First-principles data

bare (0001) surface of α-Al2O3, ordered monolayer of the alcohol C10H5F17O (R-OH → RO* + H*, R = 1H,1H,2H,2H-perfluorodecyl, H* on a surface anion), 3.41 × 10¹⁴ molecules/cm², 2 per cell by optB88-vdW on rev-vdW-DF2 geometries (remark: this kind of calculation missed its lab check; such changes were mostly too negative) -> ΔΦ (vacuum level shift, no band bending) 1.03 eV